A-type La2O3, interstitial argon atom, at the energy minimum of the migration path by PBEsol (remark: a rival form or path lies close; not checked against measurements) → lowest principal elastic dipole moment at charge 0 (positive sign: defect expands the lattice) 5.6 eV, middle principal value of the elastic dipole tensor P_ij at q = 0 (positive = expands the crystal) 15.2 eV, elastic dipole tensor, max. principal value (q = 0, > 0 for expansion) 15.2 eV
polar orthorhombic (Pca21) HfO2 with Al on 6.25% of the cation sites and compensating vacancies on 1.56% of the O sites, clamped to the polar phase's (111) plane at +3% biaxial strain, in its own lowest orientation, one quasi-random Hf30Al2O63 cell by PBEsol (remark: not checked against measurements; the best-oriented polar phase is strongly distorted) → excess energy over the monoclinic thin film 46.7 meV per formula unit
reaction Ti(N(CH3)2)Cl* → TiCl* + N(CH3)2* on Si-terminated C49-TiSi2(021) (axes a < c < b) by optB88-vdW//rev-vdW-DF2 (remark: this method puts whole depositions too far uphill) → reaction energy E_rxn, non-interacting separate adsorbates -0.20 eV
gaseous V(OMe)3, name: trimethoxovanadium by r2SCAN-D4//ωB97X-D3(BJ) (remark: not checked against measurements) → IP_vert 6.90 eV, ionization energy (adiabatic) 6.20 eV, electron affinity (adiabatic) 0.60 eV, vertical detachment energy of the anion 1.37 eV
gaseous Ba(C2H12B2N)2(dme) (C2H12B2N has SMILES [BH3-][N+]([BH3-])(C)C), from the crystal with space group P21/c, 4 formula units per primitive cell by rev-vdW-DF2 → magnitude of the molecular dipole 6.13 D, mean Ba-O bond length 2.784 angstrom, mean Ba-B bond length 3.098 angstrom
gaseous HfMeF3, name: trifluoro(methyl)hafnium by CCSD(T)//ωB97X-D3(BJ) (remark: not checked against measurements) → IP_vert 10.96 eV, ionization energy (adiabatic) 10.00 eV, electron affinity (adiabatic) 0.14 eV, vertical detachment energy of the anion 1.50 eV
the gas-phase dissociation GeMeI⁺ → GeMe + I⁺ by ωB97M-V//ωB97X-D3(BJ) (remark: not checked against measurements) → D(0 K) 4.66 eV
second transition state in the aqueous cleavage of the Si-H bond of Si(GeH3)3-H (a cluster model of SiGe) by OH⁻, 3 further explicit waters, etchant at 1 mol/L, associative path; at this point: Si-H breaks by B3LYP-D4/C-PCM → Si(central)–H(leaving) bond length 2.334 angstrom, imaginary-mode frequency ν_i (magnitude) 231 cm-1
gas-phase reaction Al(C2H5)F2 → AlHF2 + C2H4 by optB88-vdW//PBE0-D3(BJ) (remark: the same calculation in ωB97M-V missed its lab check on main-group barriers) → activation enthalpy of an individual reaction step at 298 K 145.3 kJ/mol
F_O in amorphous In-Ga-Zn-O (In:Ga:Zn = 2:1:1), O position with an original first shell of Ga at 1.84 Å, Zn at 1.86 Å and In at 2.14 Å, E_C − E_F = 0, w.r.t. ½F2 and ½O2 by HISS (remark: a learned potential made the glass; not checked against measurements; one site in one model; in a larger cell the conduction band may take its electrons; includes a lasting rearrangement of the glass) → formation energy in charge state -1 0.59 eV
amorphous In-Zn oxide (In:Zn = 1:3), O atom (neighbours Zn at 1.94 Å (which has 4 O), Zn at 1.97 Å (4 O), In at 2.29 Å (5 O), In at 2.47 Å (6 O); 1.57 Å from the defect) at an O vacancy holding one H (charge -1; as H on metal; the missing O was bonded to 2 In and 2 Zn; nearest metals Zn at 1.8 Å, In at 2.0 Å, In at 2.3 Å, Zn at 2.4 Å and Zn at 3.3 Å) by HSE06 on r2SCAN geometries (remark: such values missed their lab check; a learned potential made the glass; it may ionize in a larger cell; metals trap two of the electrons, and in HSE06 such forms are almost never as stable as charge +1) → ¹⁷O quadrupolar coupling constant C_Q 1.87 MHz, EFG asymmetry parameter η 0.60
reaction HfCl4* + Si* → HfCl3* + SiCl* on Si-terminated HfSi(210) (axes b < c < a) by rev-vdW-DF2 (remark: this method missed its lab check; the barrier may be too low, as DFT didn't follow the whole path) → activation energy relative to the separately adsorbed reactants 1.48 eV
N in place of one Al atom 5.3 Å below the Al-terminated Al3Ta(110) surface, N relaxes off the site by BEEF-vdW on rescaled rev-vdW-DF2 geometries (remark: the same calculation in rev-vdW-DF2 missed its lab check on pure metals) → substitution energy of N for Al (N referenced to gas-phase NH3 minus 3/2 H2, Al to solid Al) 2.66 eV
two-atom system of uncharged Ne and Cr in free space, lowest state found, E(AB) − E(A) − E(B) by scalar-relativistic ωB97M-V (remark: not checked against measurements) → interaction energy ΔE_int at 0.9 Å 70.75 eV, interaction energy ΔE_int at 1 Å 47.31 eV, interaction energy ΔE_int at 1.1 Å 30.19 eV, interaction energy ΔE_int at 1.2 Å 18.99 eV, interaction energy ΔE_int at 1.3 Å 11.90 eV, interaction energy ΔE_int at 1.4 Å 7.498 eV
monoclinic ZrO2 (P21/c), complex of an interstitial hydrogen atom and an aluminum-on-zirconium substitution, charge -2, atom: O with 1 Al at 1.87 Å and 3 Zr at 2.19 to 2.31 Å, 1.9 Å from the defect by r2SCAN ΔSCF (remark: such values missed their lab check) → O 1s binding energy shift with respect to the corresponding site in the pristine bulk -0.74 eV, O 1s BE shift referenced to the mean over O sites in the pristine host -0.51 eV, initial-state O 1s binding-energy shift with respect to the corresponding site in the pristine crystal -0.79 eV, final-state contribution to the O 1s core-level shift relative to the same site in the perfect crystal 0.05 eV
interstitial F in amorphous In-Ga-Zn oxide (In:Ga:Zn = 3:1:1), at a site where it rests at charge -1 as a fluoride ion, with F bonded to In at 2.23 Å, In at 2.24 Å, Fermi level at the conduction band minimum, against ½F2 by DD-PBE0 (remark: a learned potential made the glass; not checked against measurements; one site in one model) → formation energy in charge state -1 -2.98 eV
wurtzite GaN alloyed with Lu at 8.33% of the cation sites, (0001) film, biaxial strain ε = 0%, one Ga44Lu4N48 quasirandom cell, lowest-lying unconstrained +P to −P path found, 48 f.u. by r2SCAN+rVV10 (remark: not checked against measurements) → energy barrier for polarization reversal 107.6 meV per formula unit
the aqueous oxidation of the Ge-Ge bond of GeH2F-GeH3 (a cluster model of germanium) by peracetic acid, 3 further explicit waters, etchant at 1 mol/L, multistep oxidation by ωB97M-V/C-PCM//B3LYP-D4 (remark: this method missed its lab check) → Gibbs energy change ΔG for forming the prereaction complex from the separated reactants at 25 °C 36.5 kJ/mol, ΔG of the adduct intermediate with respect to the separate reactants at 25 °C 63.4 kJ/mol, Gibbs energy ΔG of the post-reactive complex relative to the reactants at infinite separation (25 °C) -342.7 kJ/mol
wurtzite GaN alloyed with La at 16.7% of the cation sites, (0001) thin film under +3% biaxial strain, one quasirandom Ga40La8N48 supercell by r2SCAN (remark: not checked against measurements) → electromechanical coupling coefficient k_t² 4.1 %
restructured clean β-Ga2O3(010) after a surface uptake of 10.2 HBr nm⁻², removal of one surface atom as H2O(g), surface area of 1.37 nm² per cell by r2SCAN+rVV10 (remark: not checked against measurements; a rebuilt layer, which a real surface needn't reach; an upper bound) → removal energy at the easiest site found, with any ligands taken from the surface 1.60 eV
alpha-Al2O3 (R-3c), C on O's site next to N on O's site, charge +1, spin 1, about C1 symmetry, nucleus: N with 1 C at 1.37 Å and 3 Al at 1.90 to 2.05 Å, part of the defect, 1.37 Å from the atom with the most spin by HSE06 (remark: the ground state is unsure) → isotropic ¹⁴N hfcc 3.14 MHz, ¹⁴N anisotropic hyperfine constant b (A∥ = a + 2b) 5.54 MHz, ¹⁴N NQCC 1.78 MHz, EFG asymmetry parameter η 0.85, net spin within the atom's Voronoi cell 0.371 electrons, integrated s spin density inside the atomic PAW sphere 0.007 electrons
amorphous InGaZnO4 with 6.9 OH per nm², etch step HF(g) → F (on 1 Ga) + H (on 1 O) (HF splitting its H-F bond, starting over Ga and O), 1.16 nm² cell by r2SCAN+rVV10 (remark: one patch of a glass that a learned potential made; the surface is metastable, as it has a lower form) → r(F-H) at the TS, bond broken 1.07 angstrom, lower bound on the imaginary frequency of the first-order saddle point 207 cm-1
a-SiO2 with a surface OH coverage of 4.1 per nm², reaction O-H* + Ta(NMe2)5 → O-Ta(NMe2)4* + HNMe2 (Ta(NMe2)5 = pentakis(dimethylamido)tantalum) at a full inhibitor layer of bis(dimethylamino)dimethylsilane (bound by SiMe2(NMe2)2 + H* → SiC4H12N* + C2H7N; 2.1 per nm²), A = 1.45 nm² per cell by rev-vdW-DF2//r2SCAN+rVV10 (remark: not checked against measurements; one patch of a glass that a learned potential made; the slab has a lower form) → energy of the adsorbed products relative to the separated reactants 0.52 eV, E(separated products) − E(separated reactants) 0.99 eV
CH3O* → CH3* + O* on Mo(111) by rev-vdW-DF2 → stretched C-O bond length in the TS geometry (bond breaking) 1.93 angstrom, transition-state imaginary-mode wavenumber with immobile slab atoms, sign dropped 637 cm-1, net charge on the adsorbate at the saddle point (Bader partitioning) -0.95 e, zero-point energy contribution to the forward activation barrier -0.14 eV